DFT results

HSE06 run on wurtzite GaN (P63mc), O_{N}–F_{i} center, charge +1, spin 1/2, about C1 symmetry, nucleus: Ga with 4 N at 1.94 to 1.95 Å, 1.95 Å from the atom with the most spin (remark: this charge is never the stable one; the isotropic part lacks core polarization) finished: smallest-magnitude principal value of the ⁶⁹Ga hyperfine tensor = -74.1 MHz, ⁶⁹Ga principal hyperfine coupling constant (second largest in magnitude) = -75.6 MHz, principal value of A(⁶⁹Ga) with the greatest magnitude = -80.5 MHz
harmonic transition-state theory on RPBE//rev-vdW-DF2 run on splitting of CF3C(O)CC(O)CF(O)O* into co-products CF3C(O)CCO* and OCFO* on the (111) face of copper finished: decadic logarithm of the forward rate coefficient in s⁻¹ at 200 °C = 10.2, decadic logarithm of the forward rate coefficient in s⁻¹ at 300 °C = 10.8, decadic logarithm of the forward rate coefficient in s⁻¹ at 400 °C = 11.2, base-10 logarithm of the per-site reverse rate constant in s⁻¹ at 300 °C and unit coverages = -10.2
rev-vdW-DF2 run on chlorine adatom on the (111) surface of molybdenum finished: smallest bond length between Cl of the adsorbate and Mo of the surface = 2.49 Å
PBEsol run on pseudomorphic Fe/Nb(110) (remark: the same calculation in r2SCAN+rVV10 missed its lab check on wetting) finished: formation energy per atom of monolayer 1 relative to the unstrained bulk metal (negative = wetting) = 0.38 eV, formation energy per atom of monolayer 2 relative to the unstrained bulk metal = 0.24 eV, formation energy per atom of monolayer 3 relative to the unstrained bulk metal = 0.46 eV, surface energy change Δγ at 1 ML, with the film metal referenced to its bulk = 0.79 J/m^2, Eb(1 ML) = (E_slab + N E_atom − EML/slab)/N = 5.28 eV, energy per film atom to move the first monolayer from on top of the substrate to just below its top layer = -0.07 eV
LDA run on layered hexagonal Al0.67Sc0.33N (layers constrained to be planar) co-doped with 4.17% Mg on the cation sublattice and 4.17% O on the anion sublattice, zero stress, one Al30Sc16Mg2N46O2 special quasirandom structure (SQS) (remark: not checked against measurements) finished: lattice parameter a = 3.411 Å, lattice constant c = 4.248 Å
r²SCAN run on trigonal SiO2 (P3121), α-quartz phase, under uniaxial compressive stress along [10-10] (remark: not checked against measurements) finished: theoretical compressive strength at the first true-stress peak = 26.4 GPa, compressive ε_eng at σ_peak = 22 %, ideal strength normalized by Young's modulus = 0.348
r²SCAN run on TiSi (Pnma), free-standing 0.54 nm thick (010) film, 3 atomic layers finished: N(EF) = 0.340 states/(eV atom)
CCSD(T)//ωB97X-D3(BJ) run on gas-phase dissociation SnEt2 → SnEt + C2H5 (remark: not checked against measurements) finished: BDE at 0 K = 2.20 eV
PBEsol run on β-Si3N4(0001) (NH2: 6.0 nm⁻², NH: 6.0 nm⁻²), band of the antisymmetric C-H stretch of CH3 bonded to Si (4 modes per cell) at the reacting site after the step N-H* + SiMe3(NMe2) → N-SiMe2(NMe2)* + CH4, cell area 1.5 nm² (remark: such values missed their lab check in r2SCAN+rVV10; the product may have lower forms) finished: mean harmonic wavenumber weighted by IR intensity = 3030 1/cm
rev-vdW-DF2 run on CH2F2 adsorbed on bare C54-TiSi2(001), coverage 0.64 per nm², intact (remark: the thin slab distorts; the surface is metastable, as it has a lower form) finished: shortest F_ads–Ti_surf bond distance = 2.25 Å
HISS run on one N atom replacing one O atom in amorphous Ga-Zn oxide (Ga:Zn atomic ratio 1:5), O site with d(O–Ga) = 1.87 Å and d(O–Zn) = 2.02, 2.03, 2.12 Å in the defect-free cell (remark: a learned potential made the glass; not checked against measurements, and a related check on crystals missed; one site in one model) finished: energy of reaction of ½N2 with the oxygen vacancy of charge 0 to give a filled site of charge -1 (Fermi level at the bottom of the conduction band, negative if energetically favourable) = -0.90 eV, energy of reaction of ½N2 with the oxygen vacancy of charge +2 to give a filled site of charge -1 (Fermi level at the bottom of the conduction band, negative if energetically favourable) = -1.46 eV
LAK on r²SCAN geometries run on a-InGaZnO (In:Ga:Zn = 5:1:6), Zn atom (bonded to 4 O; 3.28 Å from the defect) at an O vacancy holding two H (charge 0; as two H on metals; the missing O was bonded to 1 In, 1 Ga and 1 Zn; nearest metals Zn at 1.9 Å, Ga at 1.9 Å, In at 2.3 Å, Zn at 3.4 Å and Zn at 3.5 Å) (remark: such values missed their lab check; a learned potential made the glass) finished: C_Q(⁶⁷Zn) = 41.5 MHz
r²SCAN run on A-La2O3, V_{La}–V_{O} center, -1 charge state, on the oxygen site with 4 lanthanum neighbors between 2.37 and 2.45 Å (remark: such values missed their lab check) finished: mean initial-state O 1s binding energy shift of 2 atoms at 2.9 Å from the defect centre, relative to the pristine crystal = -0.31 eV, mean O 1s BE shift vs. defect-free bulk in the initial-state approximation (2 atoms 3.2 Å from the defect centre, lower-valued of 2 groups at this distance) = -0.48 eV, initial-state O 1s core-level binding energy shift relative to the pristine crystal for an atom 3.2 Å from the defect center (higher value of 2 inequivalent site types at that distance) = -0.37 eV, mean initial-state O 1s binding energy shift of 2 atoms at 3.4 Å from the defect centre, relative to the pristine crystal = 0.03 eV, initial-state ΔBE(O 1s) vs. defect-free crystal (single atom at r = 3.5 Å from defect center) = 0.11 eV, initial-state ΔBE(O 1s) vs. defect-free crystal (single atom at r = 4.1 Å from defect center) = -0.12 eV
HSE06 run on monoclinic HfO2 (P21/c), interstitial Au, charge +2, spin 1/2, about Ci symmetry, nucleus: Hf with 7 O at 2.02 to 2.32 Å, 3.32 Å from the atom with the most spin, mean of 2 alike (remark: hardly checked against measurements for such a metal; this charge is never the stable one; the isotropic part lacks core polarization) finished: ¹⁷⁷Hf principal hyperfine coupling constant (smallest in magnitude) = -3.18 MHz, ¹⁷⁷Hf principal hyperfine coupling constant (middle by magnitude) = -3.35 MHz, ¹⁷⁷Hf A-tensor eigenvalue of largest magnitude = -3.60 MHz
PBEsol ΔSCF on HSE06 geometries run on model 4 of SiO2 on polar 4H-SiC surfaces, C atom (bonded to 1 C at 1.53 Å and 3 Si at 1.90 to 1.93 Å; 1.2 Å from the defect's centre; 1.3 Å into the 4H-SiC from the interface at the Si face (0001) of 4H-SiC) at a regular C-C bond with added H (charge 0; spin moment 1 μB; 1.0 Å into the 4H-SiC from the interface at the Si face (0001) of 4H-SiC) in a stack (remark: atoms' shifts narrowly missed their lab check; one small model of the interface; the passivant doesn't stay bonded at the defect; the named bond stays whole, and another breaks) finished: C 1s chemical shift due to initial-state effects, relative to the same atom in the defect-free system = 0.01 eV, final-state term of ΔEB(C 1s) relative to the same atom in the defect-free model = 0.08 eV
r²SCAN+rVV10 run on CF3COOH adsorbed at the bare (100) facet of TiN, not dissociated, surface concentration 0.86E14 cm-2 (remark: at best metastable, as a reacted form is lower in r2SCAN+rVV10) finished: adsorbate charge state from Bader charge analysis (net charge, electron gain negative) = -0.53 e, change in work function on adsorption (ΔΦ) = 0.38 eV
RPBE//rev-vdW-DF2 run on the reaction Al(C2H5)2* + IrF6* → Al(C2H5)2F* + IrF5* on Al/Ir-terminated IrAl(110) (remark: this method puts whole depositions too far uphill; the surface itself rearranges) finished: reaction energy with each species adsorbed separately = -3.11 eV
ωB97M-V without VV10//ωB97X-D3(BJ) run on gaseous Hf(O)H, name: hydridooxohafnium finished: μ_tot = 4.67 D
one-shot HSE06 on r²SCAN+rVV10 orbitals and geometries run on a free-standing (010) film of 3 cation layers cut from polar orthorhombic (Pca21) Hf0.5Zr0.5O2, polar axis c, Hf and Zr in alternate planes, bare (remark: not checked against measurements) finished: parent-crystal ΔE vs. bulk monoclinic (P21/c) = 66.1 meV per cation
r²SCAN run on monoclinic Ga2O3 (C2/m), β-Ga2O3 type, a > c > b, monoclinic angle 104°, [001] tension, other stress components relaxed (remark: not checked against measurements; the functionals may not fail in the same way) finished: ε_eng at peak tensile stress = 7.8 %
PBEsol ΔSCF on r²SCAN+rVV10 geometries run on gaseous bis(diethylamino)silane (SiH2(NEt2)2), Si atom (bonded to 2 H and 2 N), isolated molecule finished: vacuum-referenced Si 2p3/2 core-level binding energy calibrated against one experimental peak = 106.06 eV, XPS chemical shift of Si 2p3/2 vs. Si bonded to 4 H in SiH4(g) = -1.04 eV
PBEsol ΔSCF on r²SCAN geometries run on monoclinic InGaZnO4 (P2/m), F_{O}–Mg_{Zn} center, Ga and Zn ordered in rows, charge +1, on the O site with 1 Zn at 1.98 Å and 3 In at 2.15 to 2.17 Å, atom: F with 1 Mg at 2.03 Å and 3 In at 2.34 to 2.36 Å, part of the defect (remark: such values missed their lab check, which had only other elements) finished: F 1s core-level binding energy shift relative to substitutional F on the O site in charge state +1 = 0.21 eV
ωB97X-D3(BJ) run on gaseous MoMeCl2⁺, triplet, cation of: dichloro(methyl)molybdenum finished: zero-point energy = 1.015 eV, lowest harmonic wavenumber ν̃_min = 60 1/cm, highest harmonic vibrational frequency = 3152 1/cm
r²SCAN-D4//ωB97X-D3(BJ) run on gaseous C3F3, name: trifluoropropargyl radical (remark: not checked against measurements) finished: IE_v = 9.18 eV, electron affinity at the fixed neutral geometry = 0.86 eV, vertical photodetachment energy of the anion = 2.66 eV